Computed values

Ta7Bi (P4/nmm), no spin | r2SCAN | density 15.47 g/cm^3 | E_coh 7.23 eV atom⁻¹ | density of states at the Fermi energy 0.989 per eV per atom
BaSnSb₂S₆ (P2₁/c, no. 14) | r2SCAN+rVV10 | mean atomic volume 25.4 Å³/atom
La3MoAs5 (P63/m) | r2SCAN+rVV10 (remark: the magnetic order is undecided) | net spin moment 0.19 μ_B/atom
Ti2Si2O7 (P-1) | r2SCAN+U | maximum magnetic moment on an individual atom 0.71 Bohr magnetons | saturation magnetisation μ_0M_s 0.00 T | FM stabilisation energy against the most favourable competing order -3 meV per magnetic atom
CdZn₄Te₅ (I4̄, no. 82) | a photovoltaic cell's simulation (drift-diffusion, with HSE06's gap and AMSET on r2SCAN's bands) | power conversion efficiency under lamp illumination 30.1 % | PV cell fill factor in lamplight 80 % | short-circuit photocurrent normalised to incident optical power from the lamp 416 mA/W | PV cell open circuit voltage under lamp irradiation 0.91 V
GeSe2S (P-1) | HSE06 with spin-orbit coupling | computed energy gap 2.14 eV
Na₂Mg₆(CO₃)₇ (P3̄, no. 147) | HSE06 | mean atomic volume 9.6 Å³/atom
Zr2RuO6 (Pca21) | r2SCAN | maximum magnetic moment on an individual atom 0.96 Bohr magnetons | saturation magnetisation μ_0M_s 0.00 T | FM stabilisation energy against the most favourable competing order -41 meV per magnetic atom
WZn₃As₄ (P1̄, no. 2) | r2SCAN+rVV10 | mean atomic volume 18.4 Å³/atom
CoPd₂Be₃ (P3̄m1, no. 164) | r2SCAN | formation enthalpy -0.44 eV atom⁻¹
YMgCo₂ (Pmma, no. 51) | PBEsol | density 5.48 g/cm^3 | energy above the convex hull of competing phases 32 meV/atom | density of states at the Fermi energy 1.02 per eV per atom
Cs₃Ba₂Be₃F₁₃ (P6₃/m, no. 176) | diffusion Monte Carlo on cohesion (with LDA's fixed nodes) | cohesive energy E_coh from diffusion quantum Monte Carlo 5.00 eV atom⁻¹